DFT results

SevenNet-0 (machine-learned potential) run on RuNiSi4 in #166 finished: atomic volume = 14.3 Å^3/atom